Calculated properties

ωB97X-D3(BJ) gives the gas-phase ligand-exchange reaction RhCl(CO)₂ + SiF₄ → RhF(CO)₂ + SiClF₃ a r(Rh–F) for the bond formed in the first product of 1.90 Å, a Mayer bond order between the newly bonded Rh and F atoms in the first product of 0.62, a first product's Hirshfeld charge on rhodium of 0.34 e, a Si-Cl distance (new bond, second product) of 2.00 Å, a MBO of the newly formed Si–Cl bond in product 2 of 1.28 and a Hirshfeld charge on Si in the second product of 0.59 e. ωB97X-D3(BJ) predicts that the product complex in the RhF₅ + SiCl₃F abstraction channel of the gas-phase RhF₆ + SiCl₃ reaction (S = 1) has a Rh-F bond length (bond that breaks during the reaction) of 2.17 Å, a Mayer bond order for the rhodium–fluorine bond that undergoes cleavage in the reaction of 0.21, a Si-F bond distance (bond that forms during the reaction) of 1.64 Å and a Mayer bond order of the new Si–F bond made by the reaction of 0.87.